Simulation summary

Within DFT-HSE06, a vacancy–Si defect pair (V(Zr)–Si(Hf)) in ordered Hf0.5Zr0.5O2 (Pc, No. 7) (modeled as an ordered alloy) (remark: Si_Hf–v_Zr can rearrange into a lower defect) is found to have a metastable transition level ε(2−/3−) measured from the VBM of 1.39 eV and a metastable transition level ε(2−/3−) measured down from the CBM of 4.19 eV. A N–Ge defect pair (N(O)–Ge(La)) in A-La2O3 was studied in DFT-HSE06 (remark: the host may rearrange around Ge_La–N_O(-2)), where its metastable transition level ε(−/2−) measured from the VBM equals 3.07 eV, its metastable transition level ε(−/2−) measured down from the CBM equals 2.23 eV, its metastable transition level ε(2−/3−) measured from the VBM equals 4.76 eV and its metastable transition level ε(2−/3−) measured down from the CBM equals 0.54 eV. A Sc–S defect pair (Sc(Hf)–S(O)) in monoclinic HfO2 was studied in DFT-r2SCAN (remark: the host may rearrange around S_O–Sc_Hf(+7); S_O–Sc_Hf(+7) may not be converged; a level of S_O–Sc_Hf may be missing), where its metastable transition level ε(7+/6+) measured from the VBM equals 0.69 eV. A Sr atom occupying a Zr lattice site in monoclinic ZrO2 was studied in DFT-HSE06, where its metastable transition level ε(−/2−) measured from the VBM equals 1.05 eV and its metastable transition level ε(−/2−) measured down from the CBM equals 4.16 eV. Within DFT-HSE06, O on N's site in β-Si3N4 (P63/m) is found to have a metastable transition level ε(+/0) measured from the VBM of 4.14 eV and a metastable transition level ε(+/0) measured down from the CBM of 1.63 eV. A C–Be defect pair (C(O)–Be(Ga)) in β-Ga2O3 was studied in DFT-r2SCAN, where its metastable transition level ε(4+/3+) measured from the VBM equals 0.44 eV, its metastable transition level ε(3+/2+) measured from the VBM equals 2.38 eV, its metastable transition level ε(2+/+) measured from the VBM equals 1.59 eV, its metastable transition level ε(+/0) measured from the VBM equals 2.26 eV and its metastable transition level ε(0/−) measured from the VBM equals 2.24 eV. Within DFT-r2SCAN, a vacancy–Si defect pair (V(Ge)–Si(Ge)) in hexagonal GeO2 (remark: the host may rearrange around Si_Ge–v_Ge(-2); Si_Ge–v_Ge can rearrange into a lower defect) is found to have a metastable transition level ε(−/2−) measured from the VBM of 2.61 eV and a metastable transition level ε(2−/3−) measured from the VBM of 3.98 eV. Li on Ga's site next to Li on Ga's site in wurtzite GaN (P63mc) was studied in DFT-HSE06 (remark: the host may rearrange around Li_Ga–Li_Ga(-1)), where its metastable transition level ε(−/2−) measured from the VBM equals 1.75 eV and its metastable transition level ε(−/2−) measured down from the CBM equals 1.45 eV.